Computed values

Compound, Case, Theory, Shortest bond from adsorbate N to surface Cu [Å]
SiMe(NMe2)3 adsorbed on bare Cu(111), "coverage 1.14 per nm², intact", rev-vdW-DF2, 2.41